{"compound": "Mo₃Au₂", "space_group": "I4/mmm", "method": "DFT-HSE06", "V/N [Å3/atom]": 16.4}
{"compound": "Co₆NiTi₂Si₂", "space_group": "P3m1", "method": "SevenNet-l3i5 (machine-learned potential)", "E_form [eV/atom]": -0.41}
{"compound": "ordered Cd₀.₂Zn₀.₈S₀.₄Se₀.₆", "space_group": "Imm2", "system": "(100)-plane biaxial strain: -1%", "method": "PBEsol+D3(BJ)", "m_e* [m_e]": 0.13}
{"compound": "MoPd₈", "space_group": "I4/mmm", "system": "(001)-plane biaxial strain: +0.75%", "method": "GFN1-xTB (tight binding)", "V/N [Å3/atom]": 16.1}
{"compound": "CoInGe", "space_group": "P4/nmm", "method": "WC", "magnetic moment per atom [μB/atom]": 0.18}
{"compound": "Sn5SiC4", "space_group": "Cm", "system": "at 4 GPa", "method": "DFT-PBEsol", "V/N [Å3/atom]": 16.3}
{"compound": "Cd2Al2SiGeO8F2", "space_group": "C2", "method": "SevenNet-0+D3(BJ) (machine-learned potential)", "B_0 [GPa]": 125}
{"compound": "ordered Cs₂AgP₀.₅As₀.₅", "space_group": "Amm2", "system": "(100)-plane biaxial strain: -0.8%", "method": "DFT-HSE06", "V/N [Å3/atom]": 36.5}
{"compound": "Ir₂Ni", "space_group": "Cmmm", "method": "DFT-r2SCAN", "magnetic moment per atom [μB/atom]": 0.47}
{"compound": "TaNi₂Mo₈", "space_group": "C2/m", "method": "DFT-HSE06", "V/N [Å3/atom]": 14.8}
{"compound": "V₂TiWS₈", "space_group": "Pmm2", "method": "r2SCAN+D3(BJ)", "V/N [Å3/atom]": 17.9}
{"compound": "Y₂PdMn₃Sn₄", "space_group": "P-4m2", "method": "DFT-PBEsol", "remark": "without LO-TO splitting", "maximum zone-center phonon frequency (no LO-TO splitting) [cm⁻¹]": 266}